With MACE-MPA-0 (machine-learned potential), we obtain for Ge₅Si (space group Imm2, #44) a volume of 22.8 Å³ per atom.
With DFT-PBEsol, we obtain for a bismuth-for-lead substitution (BiPb) (next to 4 Se and 2 Te) in Pb₄TeSe₃ (space group Pm3̄m, #221) (sublattice concentration 1/16) a calculated HOMO-LUMO gap of 0.000 eV.
With PET-MAD-S 1.6 (machine-learned potential), we obtain for RuIr (space group P-3m1) a volume of 14.0 Å³ per atom.
Calculations on the (001) surface of B20 PtAl (space group P213) (9.8 Å film) with DFT-PBEsol yield an E_vac − E_F of 4.50 eV.